Sr2Cu2Al in Immm, element: Ga / the filling of voids (a learned potential's choice of filling) / moles of Ga atoms taken up per mole of host formula units 2